Ge (Fd-3m) with V on 3.12% of the Ge sites (1.4×10²¹ cm⁻³), periodic array of neutral dopants, at the undoped r2SCAN lattice, no spin-orbit coupling, conduction band edge taken at L
functional: HSE06 on r2SCAN geometries
remark: not checked against measurements
⟨E⟩ of the spin-majority V d level in the valence band w.r.t. the valence band top: -1.03 eV
bottom of the majority-spin V d level in the valence band (above the valence band edge): -1.03 eV
top of the majority-spin vanadium d level in the valence band, referenced to the valence band top: -1.03 eV
filling of the majority-spin V d level in the valence band: 100 %
share on V of the majority-spin V d level in the valence band: 31 %